- the reactant complex of the gas-phase reaction Al(CH3CH(CH3)O)(CH3)2 + SiCl(OSiH3)3 → Al(CH3CH(CH3)O)(CH3)Cl + Si(CH3)(OSiH3)3, singlet; second reactant: a molecular model of a chloride; surface modeled: silica: PBE0-D3(BJ)//ωB97X-D3(BJ) (remark: not checked against measurements) H(298 K) − ΣH(free reactants, 298 K) -97.4 kJ/mol
- amorphous indium zinc oxide with an atomic In:Zn ratio of 1:2, O atom (neighbours Zn at 1.91 Å (which has 4 O), In at 2.09 Å (6 O), In at 2.10 Å (6 O)), defect-free quenched configuration #5: HSE06 ΔSCF on r2SCAN geometries (remark: not checked against measurements; a learned potential made the glass) ΔBE(O 1s) relative to the O mean in the defect-free film -0.37 eV